First-principles data

1. Ta2ZrV2N5 (P3m1): TM density of states within about 0.2 eV of the Fermi energy 0.254 states/eV per atom
2. LaSc2Cu (P4mm), on the lattice of LaY2Cu: r²SCAN density of states within about 0.2 eV of the Fermi energy 1.711 states/eV per atom, average band velocity magnitude at E_F 1.686 10⁵ m/s